Task: estimate the r²SCAN+rVV10 result for the (0001) surface of NaTi3VO3 (R3m).
Answer: surface formation energy 1.1 J/m2

Q: What does DFT-r2SCAN give for Ti3K5ON5 (C2)?
A: The mass density is 2.63 g cm⁻³ and the cohesion energy is 4.39 eV atom⁻¹.

Q: What does r²SCAN+rVV10 give for Ge5Te2 (P-3m1)?
A: The mass density is 5.59 g cm⁻³, the decomposition energy ΔEd (compound minus competing phases) is 98 meV atom⁻¹, the cohesion energy is 3.56 eV atom⁻¹ and the DOS at EF is 0.10 per eV per atom.

Task: estimate the DFT-HSE06 result for CsBSe2 (R-3c).
Answer: net magnetic moment μ 0.0 μB/atom

Q: What does DFT-r2SCAN give for Sn2Fe6B (P-62m)?
A: The theoretical band gap Eg is 0.0 eV.

Task: estimate the r²SCAN+U result for Cs3Cu2AlMo4O16 (I-42d).
Answer: V/N 18 Å^3/atom

Task: estimate the DFT-r2SCAN result for Co2CeSi2 (I4/mmm).
Answer: G-modulus 76 GPa and modulus of elasticity 190 GPa

Task: estimate the DFT-r2SCAN result for TaCuAg2S4 (P-42m).
Answer: net magnetic moment μ 0.0 μB/atom